Simulation summary

* Ba₂Zn₄Si₃Ge (No. 38): HSE volume 20.9 Å³ per atom
* Ti₂CoSb (No. 11): GGA-PBEsol volume 16.5 Å³ per atom